With HSE06@PBE, we obtain for a sheet of BiSbTe3 an E_vac − E_VBM of 5.32 eV.
Calculations on Cr4GaInC2 (P-6m2) (constrained to the Cr4GaAlC2 lattice) with DFT-LDA yield a density of electronic states g(E) within roughly 0.2 eV on either side of the Fermi level of 0.750 states/eV per atom.
Calculations on WMoSe2Te2 (P3m1) with rev-vdW-DF2 (remark: doubtful: the gap is so narrow that the bands may be crossed or inverted) yield a computed E_gap of 0.05 eV.
Calculations on ZrCl4 (P2/c) (at 6 GPa) with PBE+D3(BJ) yield an electron band mass of 1.21 m₀.
With GGA-PBE, we obtain for periclase (MgO) a Poisson's ratio (Voigt–Reuss–Hill average) of 0.188, a polycrystalline longitudinal sound velocity of 9.454 km/s, a S-wave velocity of the polycrystalline material of 5.859 km/s and a θD from the mean sound velocity of 905.7 K. Experiment gives MgO (Fm-3m) a Poisson's ratio of 0.18 (rock salt, 293 K), a longitudinal speed of sound of 9.5 km/s (298 K), a transverse speed of sound of 5.76 km/s (293 K) and a Debye temperature of 950 K (calorimetric, from low-temperature heat capacity).
Calculations on TiTaSi2 (P-6m2) with GGA-PBE yield a heat of formation of -0.38 eV atom⁻¹.
Calculations on Ba4InNbO8 (C2/m) (at 3 GPa) with r²SCAN yield a cell volume per atom of 16.2 Å³/atom.
With GGA-PBEsol, we obtain for In2AlBN4 (Cm) a heat of formation of -0.31 eV atom⁻¹.
Calculations on B1 CaS with GW (G0W0@PBE) yield a computed E_gap of 4.29 eV. When it is measured, the band gap is 4.4 eV.
With PBE+U, we obtain for Eu2CoSn2O7 (P-421m) a net magnetic moment μ of 1.41 μ_B/atom.
Calculations on PtNi3 (R-3m) (spins ferromagnetic) with GGA-PBEsol yield a density of electronic states g(E) within roughly 0.4 eV on either side of the Fermi level of 1.484 states/eV per atom, a spin polarization near EF of -62.39 % and a highest spin moment of any atom of 0.726 μ_B.
Calculations on Ru2CoAg (Pmmm) with GGA-PBEsol (remark: doubtful) yield an avg. Fermi velocity vF of 2.544 10⁵ m/s.